GaAuTa2 (space group Cmm2, #35)
functional: rev-vdW-DF2
density of states N(E) averaged over approximately EF ± 0.2 eV: 0.502 states/eV per atom
mean Fermi velocity ⟨vF⟩: 4.271 10⁵ m/s

La2Mn2O3S2 (space group I4/mmm)
functional: DFT-PBEsol
remark: not the ground state
bulk modulus K: 79 GPa

GaH3 (space group Immm, #71)
functional: HSE12s
calculated band gap Eg: 0.00 eV

Ca3CoC4 (space group C2/m), -0.5% biaxial strain in the (100) plane
functional: DFT-HSE06
calculated band gap Eg: 0.00 eV

La2Rh (space group Pnnm)
functional: DFT-r2SCAN
density: 6.400 g/cm³
mean NN distance: 2.858 Å
unit-cell parameter a: 6.797 Å
lattice parameter b: 6.802 Å
unit-cell edge length c: 4.273 Å
average distance from the Rh site to its 6 nearest neighbors: 2.885 Å

LiRuBr6 (space group R-3)
functional: DFT-PBEsol
remark: not the ground state
magnetic moment per atom: 0.10 μB/atom

AlTi2TaB8 (space group P6/mmm, #191)
functional: DFT-HSE06
remark: doubtful: it includes the strain energy of another functional's geometry
ΔEf: -0.77 eV/atom

NiAl5 (space group C2/m)
functional: DFT (LDA)
V/N: 14.2 Å³ per atom

Ti3Cu4Si2 (space group P-62m), on the lattice of Ti3Cu4Ge2
functional: DFT-HSE06
calculated band gap Eg: 0.00 eV

CdRb2F2Br2 (space group I4/mmm, #139)
functional: DFT-HSE06
average electron effective mass: 0.42 mₑ

Al2NiRh (space group Fm-3m, #225)
functional: DFT (LDA)
ΔEf: -0.85 eV/atom

LaKS2 (space group P6_3/mmc, #194)
functional: DFT-PBEsol
elastic constant C13: 21.38 GPa
elastic constant C33: 59.84 GPa
elastic constant C44: 18.73 GPa
Poisson's ratio νH in the Hill approximation: 0.262
longitudinal sound speed in the polycrystalline material: 4.433 km/s
transverse sound velocity vt of the polycrystalline aggregate: 2.519 km/s